When monoclinic Sn2Sb2SeTe4 (Cm, #8) is calculated with r2SCAN, the formation enthalpy is -0.18 eV/atom.
We ran LDA on HfMoN2 (P-6m2) and found that its DOS within ~0.4 eV of EF is 0.531 states/eV per atom.
When a neutral Hf-site vacancy (site 4 of 4) in monoclinic Hf4TiCN4 (Cm, #8) (30-atom supercell) is calculated with PBEsol (remark: doubtful: the average over energy may be far from the value at the Fermi level itself, and can even change the other way), the DOS within ~0.4 eV of EF is 0.264 states/eV per atom.
We ran PBE+D3 on a sheet of trigonal SnSSe (P3m1, #156) (3 monolayers) (remark: doubtful) and found that its electron affinity is 5.28 eV.
When hexagonal LiCuPb (11-20) (P63/mmc, #194) (film thickness 7.0 Å) is calculated with PBE, the work function Φ is 4.07 eV.
We ran PBEsol on tetragonal YNbPd (1 1 0) (I4mm, #107) (film thickness 9.1 Å) and found that its DOS within ~0.2 eV of EF is 1.071 states/eV per atom.
We ran PBE on Sn substituting for As (next to 1 As, 2 Ni and 1 Pt) in NiPtAs4 (P21/c) (1 in 16) and found that its DOS within ~0.4 eV of EF is 0.263 states/eV per atom.
We ran PBEsol+D3(BJ) on zincblende GaAs (1 1 0) (film thickness 6.0 Å) and found that its electron affinity is 4.85 eV. When the (110) surface of GaAs (F-43m) is measured, the electron affinity is 4.07 eV (single crystal, (110) face, photoelectric threshold minus gap).
When the (11-20) surface of MgCdS2 (R3m) (8.1 Å film) is calculated with PBEsol, the electron affinity is 3.91 eV.
When Co at the Cu position in tetragonal BaYCu2O5 (P4/mmm, #123) (substituted fraction x = 1/8) is calculated with PBE, the lattice parameter a is 3.889 Å, the cell length c is 7.584 Å, the average distance from the impurity site to the 5 nearest atoms is 1.866 Å and the volume change per atom is 0.140 %.
When monoclinic GeSi2O6 (C2, #5) is calculated with PBE, the calculated widest DOS gap near the Fermi level EF is 4.565 eV and the calculated HOMO-LUMO gap is 4.565 eV.
When orthorhombic HgGeSe2 (Pmn21, #31) is calculated with LAK (remark: doubtful: it includes the strain energy of another functional's geometry), the formation enthalpy is 0.02 eV/atom.
We ran PBE+D3(BJ) on a neutral Ti vacancy (next to 6 S) in Ti2Sn2S7Se (P3m1) (36-atom cell) and found that its average outward breathing displacement of the defect's nearest neighbours is -0.189 Å and its maximum change in position of a host atom is 0.760 Å.
When a neutral Cl-site vacancy in rocksalt LiCl (Fm-3m, #225) (32-atom simulation cell, Li-rich chemical potentials) is calculated with PBEsol, the E_form is 0.84 eV.
When trigonal GaAl3N3P (P3m1, #156) is calculated with PBE+D3(BJ), the DOS within ~0.4 eV of EF is 0.064 states/eV per atom.
When the (010) surface of gamma-Y2Si2O7 (P21/c) (16.2 Å film) is calculated with LDA, the electron affinity is 2.69 eV.